Q: What does r2SCAN meta-GGA give for CaPAsO6 [P312]?
A: The effective mass of electrons is 0.59 m_0.

Task: estimate the r2SCAN meta-GGA result for Cu1 Nb2 [P63/mmc] (at 10 gigapascals).
Answer: unit cell dimension a 4.429 angstrom, c lattice constant 5.358 angstrom, theoretical density 9.099 g/cm³, average distance from each atom to its closest neighbor 2.598 angstrom, minimum first-shell distance around Cu 2.557 angstrom and maximum distance from Cu to its first-shell neighbors 2.887 angstrom